compound; symmetry; system; functional; remark; mean electron mass [m_e]
tetragonal Pb₃Zr₂O₇; I4/mmm; under an applied pressure of 3 GPa; r²SCAN; -; 0.43
rhombohedral KBe₂BO₃F₂; R32; under uniaxial strain of -0.8% in the [11-20] direction; GGA-PBEsol; -; 0.58
trigonal In₂GaAl₃N₆; P3m1; under an applied pressure of 10 GPa; GGA-PBEsol; -; 0.19
tetragonal BaCaTi₂O₆; P4/mmm; constrained to the BaSrTi₂O₆ lattice; GGA-PBEsol; -; 0.56
CuBiSbCl; P3m1; at 2 GPa; DFT-LDA; doubtful; 0.47
tetragonal CaPbS₂; P4/mmm; -; GGA-PBE; -; 0.16
rhombohedral ScSbSe₂Te; R3m; -; DFT-LDA; doubtful: the gap is so narrow that the bands may be inverted; 0.73
monoclinic Au₂BiAsO₈; C2; under uniaxial strain of +1% in the [100] direction; GGA-PBE; -; 1.53
tetragonal Al₂AsSb; P-4m2; -; WC; -; 0.13
hexagonal strontium zirconium trioxide; P6₃/mmc; -; AM05; -; 0.65
orthorhombic Ga₃AlN₄; Amm2; under uniaxial strain of +1% in the [010] direction; r²SCAN; -; 0.21
monoclinic GaAlO3; C2/m; -3% biaxial strain in the (001) plane, other dimensions held; AM05; -; 0.33
trigonal ScGaN₂; P3m1; constrained to the InGaN₂ lattice; SCAN; -; 0.21
GeSi4C5; P3m1; -; GFN1-xTB (tight binding); -; 0.54
tetragonal mercury monobromide; I4/mmm; under uniaxial strain of -1.6% in the [100] direction; optB88-vdW; -; 0.34
TaSbO5; I4mm; -; r²SCAN; -; 1.00
Sr3SnI8; P3m1; -; rev-vdW-DF2; -; 0.43
hexagonal Zn₄InGaO₇; P6₃/mmc; (0001)-plane biaxial strain: -1.2%; GGA-PBE; -; 0.17
orthorhombic Hf₂ZrTiO₈; C222; (001)-plane biaxial strain: +3.6%; GGA-PBE; doubtful; 1.05
monoclinic In₂BAlN₄; Pm; -; GGA-PBE; -; 0.14
tetragonal CsSnClIBr; P4/mmm; under uniaxial strain of +2.4% in the [100] direction; r²SCAN; -; 0.11
tetragonal MgZn₄O₅; I-4m2; -; GGA-PBEsol; -; 0.18
trigonal hafnium(IV) sulfide; P-3m1; constrained to the HfSe₂ lattice; LDA (VWN); -; 0.71
monoclinic Si₂GeN₄; P2₁/m; (100)-plane biaxial strain: -2.4%; GFN1-xTB (tight binding); -; 1.11